Simulation summary

Compound & Case & Theory & Remark & QTAIM charge of the attacked P center [e] & net Bader charge on the departing O [e] & AIM charge on the nitrogen atom from the reactant molecule [e] & Atoms-in-molecules (AIM) net charge of the transferred hydrogen [e] \\
\hline
Si$_{32}$P$_{4}$O$_{74}$ supercell representing PSG with Si/P = 8 & reaction P-O + NH3 → P-NH2 + H-O of one molecule with one P-O bond, at one 1.55 Å bond picked as typical, with the attacked P bonded to 4 O, and the leaving O to 1 P and 1 Si at an angle of 147° to the bond, with the molecule beside it, before it reacts & r²SCAN+rVV10 & the glass is a bond-switching model & 3.76 & -1.60 & -1.23 & 0.44 \\